We ran DFT (r2SCAN) on a (100)-oriented YbGa2Al2 surface [I4/mmm, no. 139] (6.2 Å thick) and found that its mean NN distance is 2.667 Å, its slab thickness d between the centres of the outermost atoms is 4.476 Å and its minimum interatomic distance is 2.478 Å. When the (001) surface of TiMnO4 [P2/c] (4.9 Å film) is calculated with hybrid DFT (HSE06) (remark: not the ground state), the mean NN distance is 1.787 Å, the slab thickness d between the centres of the outermost atoms is 3.932 Å and the minimum interatomic distance is 1.774 Å. We ran DFT (r2SCAN) on a (11-20)-oriented Ba2MgAu surface [R3m, no. 160] (19.0 Å thick) and found that its mean NN distance is 3.073 Å, its slab thickness d between the centres of the outermost atoms is 17.21 Å and its minimum interatomic distance is 2.648 Å. We ran DFT (r2SCAN) on the (11-20) surface of NiB4 [R-3m] (7.2 Å film) and found that its mean NN distance is 1.725 Å, its slab thickness d between the centres of the outermost atoms is 5.645 Å and its minimum interatomic distance is 1.619 Å. When a (110)-oriented MoIr3Al2 surface [P4/mmm, no. 123] (6.1 Å thick) is calculated with DFT (r2SCAN), the mean NN distance is 2.554 Å, the slab thickness d between the centres of the outermost atoms is 4.472 Å and the minimum interatomic distance is 2.487 Å. We ran DFT (PBEsol) on a (11-20)-oriented Ir2CoAl surface [P3m1, no. 156] (5.4 Å thick) and found that its mean NN distance is 2.447 Å, its slab thickness d between the centres of the outermost atoms is 4.261 Å and its minimum interatomic distance is 2.376 Å. We ran hybrid DFT (HSE06) on a (11-20)-oriented ordered Cs0.5Rb0.5ZnP surface [P-3m1, no. 164] (10.2 Å thick) and found that its mean NN distance is 2.672 Å, its slab thickness d between the centres of the outermost atoms is 9.651 Å and its minimum interatomic distance is 2.206 Å. When the (0001) surface of CdO [P63/mmc] (4.7 Å film) is calculated with hybrid DFT (HSE06), the mean NN distance is 2.227 Å, the slab thickness d between the centres of the outermost atoms is 2.383 Å and the minimum interatomic distance is 2.227 Å. We ran DFT (PBEsol) on a (110) surface slab of TiMnRhGe (thickness ≈ 13 Å, Si substituted for the outermost Ge) and found that its mean NN distance is 2.515 Å, its geometric thickness (center to center of the outermost atoms) is 10.52 Å and its distance from a substituted site to the nearest host atom in the film is 2.497 Å. We ran hybrid DFT (HSE06) on a (001)-oriented TlPO3 surface [P21/c, no. 14] (12.1 Å thick) and found that its mean NN distance is 1.771 Å, its slab thickness d between the centres of the outermost atoms is 10.14 Å and its minimum interatomic distance is 1.476 Å. When a (110)-oriented Y5PdCu4 surface [P4/mmm, no. 123] (9.7 Å thick) is calculated with DFT (r2SCAN), the mean NN distance is 2.821 Å, the slab thickness d between the centres of the outermost atoms is 7.594 Å and the minimum interatomic distance is 2.799 Å. When a (100)-oriented YZrBi surface [P4/nmm, no. 129] (4.3 Å thick) is calculated with DFT (r2SCAN), the mean NN distance is 3.083 Å, the slab thickness d between the centres of the outermost atoms is 2.587 Å and the minimum interatomic distance is 3.002 Å.